Crystal & Space group & Case & Theory & Remark & Principal ²⁷Al hyperfine value (smallest in size) [MHz] & Principal ²⁷Al hyperfine value (middle in size) [MHz] & Principal ²⁷Al hyperfine value (largest in size) [MHz] \\
\hline
corundum (Al$_2$O$_3$) & - & nitrogen-for-oxygen substitution paired with a carbon-for-oxygen substitution ($\mathrm{N_{O}}$–$\mathrm{C_{O}}$), charge +2, spin 1/2, about C1 symmetry, nucleus: Al with 5 O at 1.82 to 2.01 Å and 1 N at 2.25 Å, 3.17 Å from the atom with the most spin & hybrid DFT (HSE06) & the isotropic part lacks core polarization & 13.6 & 14.0 & 21.4 \\
wurtzite AlN & P63mc & interstitial N, charge +1, spin 1, about Cs symmetry, nucleus: Al with 4 N at 1.85 to 1.92 Å, 1.92 Å from the atom with the most spin & hybrid DFT (HSE06) & the isotropic part lacks core polarization & 15.1 & 15.4 & 28.2 \\